{"formula": "Lu3Mg2N4", "sg": "R-3m", "xc": "PBEsol", "formation energy [eV atom⁻¹]": -1.38}
{"formula": "CuGaSeS", "sg": "I2_12_12_1", "xc": "AMSET without the carriers' screening of phonons (r2SCAN's bands fitted to HSE06's, with spin-orbit coupling)", "n-type Seebeck coefficient S (10¹⁹ cm⁻³, 900 K, AMSET) [μV/K]": -215, "intrinsic electron–polar-phonon scattering rate at 900 K [per ps]": 64.2, "Fröhlich scattering fraction for electrons in the impurity-free crystal at 900 K [%]": 91}
{"formula": "Ca2NbO4", "sg": "Pbam", "xc": "r2SCAN", "formation energy [eV atom⁻¹]": -3.08}
{"formula": "CdSe2", "sg": "Pbca", "xc": "HSEsol", "magnetic moment per atom [μ_B/atom]": 0.00}